Simulation summary

GaAs (F-43m), ordered alloy with Be on 1 of 8 Ga sites, neutral Ga7BeAs8 cell of symmetry F-43m, in tension along [111], other stresses relaxed; r2SCAN; strain energy (at 13.1% tensile strain): 124.6 meV/atom; strain energy (at 13.7% tensile strain): 134.5 meV/atom; strain energy (at 15% tensile strain): 156.2 meV/atom; strain energy (at 17.5% tensile strain): 196.7 meV/atom
the reaction AlCpCl* → Al(Cp)* + Cl* on Al-terminated Al3Ta(110); r2SCAN+rVV10//rev-vdW-DF2 (remark: this method puts whole depositions too far uphill); reaction energy (each species adsorbed separately): 0.49 eV